{"formula": "Pt", "sg": "#225", "case": "atomic S_ads on the (111) face, fcc-site S* at the step with bonds to 2 Pt(edge) and 1 Pt(terrace), 1 S* per 8.3 Å of close-packed B step (triangular microfacet), unreconstructed vicinal (332), 12.8 Å terraces", "xc": "PBEsol", "Δz above the unrelaxed step-edge atoms [Å]": 1.50, "lateral distance from the unrelaxed step edge (positive towards the lower terrace) [Å]": -0.84, "shortest S-Pt interatomic distance [Å]": 2.25}